At the r2SCAN on HSE06 geometries level, substitutional Re on the Ti site (Re(Ti)) in tetragonal SrTiO3 in I4/mcm (charge +1, spin 1, about C1 symmetry, nucleus: O with 1 Re at 1.93 Å, 1 Ti at 2.04 Å and 2 Sr at 2.69 to 2.70 Å, 1.93 Å from the atom with the most spin) (remark: some of the distortion may be the host's own) shows a quadrupole coupling eQVzz/h of ¹⁷O of -2.19 MHz and a net spin on the atom (in its Voronoi cell) of 0.066 electrons.
According to r2SCAN on HSE06 geometries, Ti on Hf's site next to interstitial H in HfO2 in Pca21 (charge +2, spin 1/2, about C1 symmetry, nucleus: O with 1 Ti at 2.07 Å, 2 Hf at 2.16 to 2.31 Å and 1 O at 2.23 Å, with the most spin) (remark: the electron may be partly the host's own) has a quadrupole coupling eQVzz/h of ¹⁷O of -6.62 MHz and a net spin on the atom (in its Voronoi cell) of 0.495 electrons.
At the r2SCAN on HSE06 geometries level, Al on Zr's site next to N on O's site in HfZrO4 in Pc (polar orthorhombic phase, Hf and Zr in alternate (001) planes, charge +3, spin 1/2, on the O site with 1 Hf and 2 Zr at a mean 2.11 Å, about C1 symmetry, nucleus: O with 1 N at 1.32 Å, 1 Zr at 2.17 Å and 1 Hf at 2.51 Å, 1.32 Å from the atom with the most spin) shows a quadrupole coupling eQVzz/h of ¹⁷O of -11.5 MHz and a net spin on the atom (in its Voronoi cell) of 0.223 electrons.
According to r2SCAN on HSE06 geometries, the N-Zn pair (N(O)–Zn(Al)) in α-Al2O3 (charge -1, spin 1/2, about C1 symmetry, nucleus: O with 4 Al at 1.85 to 1.99 Å, 2.63 Å from the atom with the most spin) has a quadrupole coupling eQVzz/h of ¹⁷O of 2.18 MHz and a net spin on the atom (in its Voronoi cell) of 0.037 electrons.
At the r2SCAN on HSE06 geometries level, the Al-N pair (Al(Y)–N(O)) in C-type Y2O3 (charge +2, spin 1/2, on the Y site with 6 O at a mean 2.28 Å, about C1 symmetry, nucleus: O with 3 Y at 2.18 to 2.20 Å, 2.99 Å from the atom with the most spin) shows a quadrupole coupling eQVzz/h of ¹⁷O of 1.06 MHz and a net spin on the atom (in its Voronoi cell) of 0.024 electrons.
At the r2SCAN on HSE06 geometries level, Al on Ge's site next to Si on Ge's site in rutile GeO2 in P42/mnm (charge 0, spin 1/2, about Cs symmetry, nucleus: O with 1 Si at 1.78 Å and 2 Ge at 1.89 to 1.95 Å, 2.54 Å from the atom with the most spin, mean of 2 alike) shows a quadrupole coupling eQVzz/h of ¹⁷O of 6.65 MHz and a net spin on the atom (in its Voronoi cell) of 0.038 electrons.
At the r2SCAN on HSE06 geometries level, the Sc-Sc pair (Sc(Mg)–Sc(Mg)) in MgO in Fm-3m (charge 0, spin 1, about D2h symmetry, nucleus: O with 6 Mg at 2.08 to 2.11 Å, 4.7 Å from the atom with the most spin, mean of 2 alike) shows a quadrupole coupling eQVzz/h of ¹⁷O of 0.58 MHz and a net spin on the atom (in its Voronoi cell) of 0.001 electrons.
At the PBEsol on HSE06 geometries level, the N-N pair (N(O)–N(O)) in zircon (ZrSiO4) (charge -1, spin 1/2, about C1 symmetry, nucleus: O with 1 Si at 1.63 Å and 2 Zr at 2.13 to 2.26 Å, 2.81 Å from the atom with the most spin) (remark: this charge is never the stable one; the sign means little, as η is near 1) shows a quadrupole coupling eQVzz/h of ¹⁷O of -2.31 MHz.
According to DD-PBE0 on HSE06 geometries, the Cu-S pair (Cu(Zn)–S(O)) in zincite (ZnO) (charge 0, spin 1/2, about Cs symmetry, nucleus: O with 4 Zn at 1.97 to 1.98 Å, 5.4 Å from the atom with the most spin) (remark: the sign means little, as η is near 1) has a quadrupole coupling eQVzz/h of ¹⁷O of -0.46 MHz.
At the r2SCAN on HSE06 geometries level, substitutional Mo on the Ti site (Mo(Ti)) in rutile TiO2 (charge -1, spin 3/2, about D2h symmetry, nucleus: O with 3 Ti at 1.93 to 2.02 Å, 3.48 Å from the atom with the most spin, mean of 4 alike) (remark: the sign means little, as η is near 1) shows a quadrupole coupling eQVzz/h of ¹⁷O of 1.31 MHz.
According to r2SCAN on HSE06 geometries, substitutional Tc on the Sn site (Tc(Sn)) in rutile SnO2 (charge +2, spin 1/2, about D2h symmetry, nucleus: O with 3 Sn at 2.05 to 2.07 Å, 3.62 Å from the atom with the most spin, mean of 4 alike) has a quadrupole coupling eQVzz/h of ¹⁷O of 6.46 MHz and a net spin on the atom (in its Voronoi cell) of 0.001 electrons.
At the r2SCAN on HSE06 geometries level, substitutional Ru on the In site (Ru(In)) in bixbyite In2O3 (charge +1, spin 1, on the In site with 6 O at a mean 2.18 Å, about Ci symmetry, nucleus: O with 1 Ru at 1.97 Å and 3 In at 2.22 to 2.30 Å, 1.97 Å from the atom with the most spin, mean of 2 alike) shows a quadrupole coupling eQVzz/h of ¹⁷O of -2.88 MHz and a net spin on the atom (in its Voronoi cell) of 0.112 electrons.
At the r2SCAN on HSE06 geometries level, the Be-Sn pair (Be(Ga)–Sn(Ga)) in monoclinic Ga2O3 (charge +1, spin 1/2, on the Ga site with 4 O at a mean 1.84 Å and the Ga site with 6 O at a mean 2.00 Å, about Cs symmetry, nucleus: O with 1 Be at 1.59 Å and 2 Ga at 1.83 to 1.94 Å, 2.68 Å from the atom with the most spin, mean of 2 alike) shows a quadrupole coupling eQVzz/h of ¹⁷O of 5.01 MHz and a net spin on the atom (in its Voronoi cell) of 0.044 electrons.
According to r2SCAN on HSE06 geometries, substitutional Mn on the La site (Mn(La)) in hexagonal La2O3 in P-3m1 (charge +1, spin 3/2, about Cs symmetry, nucleus: O with 1 Mn at 1.79 Å and 3 La at 2.55 to 2.70 Å, 1.79 Å from the atom with the most spin, mean of 2 alike) (remark: this charge is never the stable one) has a quadrupole coupling eQVzz/h of ¹⁷O of -4.39 MHz and a net spin on the atom (in its Voronoi cell) of 0.085 electrons.
At the PBEsol on HSE06 geometries level, substitutional Ir on the Si site (Ir(Si)) in low quartz (SiO2) (charge -1, spin 1, about C2 symmetry, nucleus: O with 1 Si at 1.60 Å and 1 Ir at 1.94 Å, 1.94 Å from the atom with the most spin, mean of 2 alike) (remark: the sign means little, as η is near 1) shows a quadrupole coupling eQVzz/h of ¹⁷O of 4.32 MHz.
According to r2SCAN on HSE06 geometries, the Ge-Ge pair (Ge(Zr)–Ge(Zr)) in m-ZrO2 (charge -1, spin 1/2, about C1 symmetry, nucleus: O with 1 Ge at 1.87 Å and 2 Zr at 2.09 to 2.11 Å, 1.87 Å from the atom with the most spin) (remark: this charge is never the stable one) has a quadrupole coupling eQVzz/h of ¹⁷O of -2.92 MHz and a net spin on the atom (in its Voronoi cell) of 0.056 electrons.
According to HSE06, the F-Ti pair (F(O)–Ti(Hf)) in zircon-type HfSiO4 (charge 0, spin 1/2, about Cs symmetry, nucleus: O with 1 Si at 1.62 Å, 1 Ti at 2.01 Å and 1 Hf at 2.21 Å, 2.01 Å from the atom with the most spin) (remark: the sign means little, as η is near 1) has a quadrupole coupling eQVzz/h of ¹⁷O of -2.50 MHz and a field-gradient asymmetry η of 0.94.